DFT results

We ran PBE on the (001) surface of diamond-cubic Ge (Fd-3m) (4.3 Å film, hydrogen-capped) and found that its conduction band minimum below the vacuum level is 3.4 eV.
We ran RPBE on a neutral B vacancy (site 1 of 2) in HfZr2MoB8 (Pmmm) (24-atom cell, from the pure elements) (remark: doubtful: it includes the strain energy of another functional's geometry) and found that its E$_{form}$ is 1.7 eV.